DFT results

With DFT (PBEsol), we obtain for PbCuRhTi (space group F-43m) (remark: doubtful: the cell is unstable against strain in DFT) a stiffness matrix element C11 of 138.6 GPa, a stiffness matrix element C12 of 164.1 GPa and a stiffness matrix element C44 of 34.31 GPa.
Calculations on InLi2CaS4 (space group I-42m) with PET-MAD-S 1.6 (machine-learned potential) (remark: doubtful: the cell is unstable against strain in DFT) yield a stiffness matrix element C11 of 63.16 GPa, a stiffness matrix element C12 of 61.60 GPa, a stiffness matrix element C13 of 30.77 GPa, a stiffness matrix element C33 of 30.66 GPa and a stiffness matrix element C44 of 3.80 GPa.
Calculations on LaY2Sn (space group P4/mmm) with PET-MAD-S 1.6 (machine-learned potential) yield a stiffness matrix element C11 of 51.59 GPa, a stiffness matrix element C12 of 53.53 GPa, a stiffness matrix element C13 of 35.94 GPa, a stiffness matrix element C33 of 33.19 GPa and a stiffness matrix element C44 of 39.76 GPa.
With PET-OMAD-S (machine-learned potential), we obtain for PtLi5 (space group P4/mmm) a stiffness matrix element C11 of 24.69 GPa, a stiffness matrix element C12 of 36.72 GPa, a stiffness matrix element C13 of 19.03 GPa, a stiffness matrix element C33 of 29.45 GPa and a stiffness matrix element C44 of 18.30 GPa.
Calculations on LaLiS2 (space group R3m) with DFT (PBEsol) (remark: doubtful: the cell is unstable against strain in DFT) yield a stiffness matrix element C11 of 81.02 GPa, a stiffness matrix element C12 of 27.83 GPa, a stiffness matrix element C13 of 9.57 GPa, a stiffness matrix element C33 of 71.18 GPa and a stiffness matrix element C44 of -41.17 GPa.
Calculations on SnPb2GeP4 (space group I-4) with HSE06 hybrid DFT (remark: doubtful: the cell is unstable against strain in DFT) yield a stiffness matrix element C11 of 112.8 GPa, a stiffness matrix element C12 of 57.06 GPa, a stiffness matrix element C13 of 37.37 GPa, a stiffness matrix element C33 of 30.70 GPa and a stiffness matrix element C44 of 18.91 GPa.
Calculations on B2Al2P3Sb (space group R3m) with HSE06 hybrid DFT (remark: doubtful: the cell is unstable against strain in DFT) yield a stiffness matrix element C11 of 170.6 GPa, a stiffness matrix element C12 of 44.64 GPa, a stiffness matrix element C13 of 4.99 GPa, a stiffness matrix element C33 of 46.48 GPa and a stiffness matrix element C44 of -37.54 GPa.
Calculations on NbZr6 (space group R-3) with MACE-MPA-0 (machine-learned potential) yield a stiffness matrix element C11 of 119.7 GPa, a stiffness matrix element C12 of 80.44 GPa, a stiffness matrix element C13 of 67.94 GPa, a stiffness matrix element C33 of 136.6 GPa and a stiffness matrix element C44 of -29.30 GPa.
With DFT (PBEsol), we obtain for Al4Mo (space group I4/m) (remark: doubtful: the cell is unstable against strain in DFT) a stiffness matrix element C11 of 124.4 GPa, a stiffness matrix element C12 of 169.6 GPa, a stiffness matrix element C13 of 93.17 GPa, a stiffness matrix element C33 of 201.8 GPa and a stiffness matrix element C44 of 50.10 GPa.
With MACE-MPA-0 (machine-learned potential), we obtain for Au2SrBa4O8 (space group I4/mmm) a stiffness matrix element C11 of 95.92 GPa, a stiffness matrix element C12 of 96.49 GPa, a stiffness matrix element C13 of 30.22 GPa, a stiffness matrix element C33 of 146.0 GPa and a stiffness matrix element C44 of 21.92 GPa.
Calculations on V2In2N (space group R-3m) with DFT (PBEsol) (remark: doubtful: the cell is unstable against strain in DFT) yield a stiffness matrix element C11 of 41.68 GPa, a stiffness matrix element C12 of -73.88 GPa, a stiffness matrix element C13 of 166.7 GPa, a stiffness matrix element C33 of 212.0 GPa and a stiffness matrix element C44 of 48.55 GPa.
Calculations on SnSbO2I (space group I4mm) with SevenNet-0 (machine-learned potential) yield a stiffness matrix element C11 of 85.80 GPa, a stiffness matrix element C12 of 43.20 GPa, a stiffness matrix element C13 of 20.93 GPa, a stiffness matrix element C33 of 39.79 GPa and a stiffness matrix element C44 of -1.50 GPa.
With PET-MAD-S 1.6 (machine-learned potential), we obtain for RbNaBr2 (space group P4/nmm) (remark: doubtful: the cell is unstable against strain in DFT) a stiffness matrix element C11 of -115.3 GPa, a stiffness matrix element C12 of 151.6 GPa, a stiffness matrix element C13 of 4.96 GPa, a stiffness matrix element C33 of 25.12 GPa and a stiffness matrix element C44 of 2.61 GPa.
Calculations on NaScSSe (space group P3m1) with DFT (PBEsol) (remark: doubtful: the cell is unstable against strain in DFT) yield a stiffness matrix element C11 of 86.93 GPa, a stiffness matrix element C12 of 29.54 GPa, a stiffness matrix element C13 of 26.94 GPa, a stiffness matrix element C33 of 94.40 GPa and a stiffness matrix element C44 of -11.71 GPa.
Calculations on AlScNAs (space group R3m) with PET-OMat-S (machine-learned potential) yield a stiffness matrix element C11 of 60.04 GPa, a stiffness matrix element C12 of 108.6 GPa, a stiffness matrix element C13 of 64.29 GPa, a stiffness matrix element C33 of 199.2 GPa and a stiffness matrix element C44 of -177.1 GPa.
Calculations on Mn2BaNAs (space group I4mm) with HSE06 hybrid DFT (remark: doubtful: it relaxed to a cell whose proportions differ from the given one's by over 8%) yield a stiffness matrix element C11 of 94.81 GPa, a stiffness matrix element C12 of -9.70 GPa, a stiffness matrix element C13 of 6.21 GPa, a stiffness matrix element C33 of 44.08 GPa, a stiffness matrix element C44 of -18.32 GPa and a largest atomic spin magnetic moment of 4.178 μB.